{"compound": "Si(111):H with one H on every atop site", "system": "band of the symmetric C-H stretch of CH3 bonded to C (3 modes per cell) at the reacting site after the step Si-H* + Hf(NEtMe)4 → Si-Hf(NEtMe)3* + HNEtMe, 1.2 nm² cell", "method": "rev-vdW-DF2", "remark": "not checked against measurements; the product may have lower forms", "infrared intensity (per cell, field normal to the surface) [km/mol]": 0.3}